Computed values

Formula & Case & Theory & Remark & Result \\
\hline
a free-standing (100) film of 6 cation layers cut from polar orthorhombic (Pca21) ZrO2 & polar axis c, with 2 H2O taken up on each face per 26 Å² cell & LDA on r2SCAN+rVV10 geometries & the same calculation in r2SCAN+rVV10 missed its lab check; the bare film is only metastable & ΔE per adsorbed H2O with respect to the clean film (negative when adsorption is favored) -1.780 eV \\
slab model of the orthorhombic Pca21 Hf0.5Zr0.5O2 (011) surface (free-standing, 8 cation layers) & 2 H2O adsorbed for every 37 Å² of each face, alternately stacked Hf and Zr planes, polar direction parallel to c & r2SCAN+rVV10 & this method missed its lab check; includes the effect of the field from its faces' net charge; the bare film is only metastable; it may have no barrier to the lower form; only metastable & ΔE per adsorbed H2O with respect to the clean film (negative when adsorption is favored) -1.775 eV \\
slab model of the orthorhombic Pca21 HfO2 (001) surface (free-standing, 3 cation layers) & P_s along c, 1 × (F⁻ adsorbed on the + face, F replacing O on the − face) per cell of area 26 Å² & one-shot HSE06 on r2SCAN+rVV10 orbitals and geometries & not checked against measurements; the bare film is only metastable & reaction energy per pair of surface charges added to the bare film, consuming HF and releasing H2O (negative = favorable) -3.967 eV; ionisation potential shift relative to the clean slab (measured from the bulk valence band maximum, averaged over the two faces) -0.07 eV \\